Computed values

[HSE06 hybrid DFT] Rb₂LiEuBr₆ (space group Fm3̄m): computed VBM–CBM gap = 1.45 eV